Crystal  System  Theory  Remark  Result
isolated system of one neutral phosphorus atom and one neutral scandium atom  energy: CM frame, scattering: classical, potential: repulsive part, state: lowest found  scalar-relativistic MP2  not checked against measurements; less sure, as one determinant describes the pair poorly  transport cross section at 100 eV 3.26 Å²; transport cross section at 300 eV 1.91 Å²; transport cross section at 1000 eV 0.840 Å²; transport cross section at 3000 eV 0.369 Å²
a 3-atom Mo cluster on TiN(111), with a full layer of O in the places of the next N  lowest form found, unreacted with the surface  DFT-PBEsol  the same calculation in r2SCAN+rVV10 missed its lab check; an idealized termination  average adatom–adatom binding energy per atom of the cluster, isolated-adatom reference (positive = attractive) 0.16 eV; ΔE for detaching one adatom to infinite separation on the surface 0.92 eV; E_form per atom (vs. bulk metal) 2.97 eV; average energy per atom needed to remove all atoms of the cluster from the surface to vacuum as free atoms 4.15 eV